crystal  symmetry  case  theory  mean distance to the nearest neighbour [Å]  distance between the film's outermost nuclei [Å]  shortest distance between two atoms [Å]
TiHfCN (11-20)  R3m  7.9 Å film  DFT (PBE)  2.104  6.323  2.011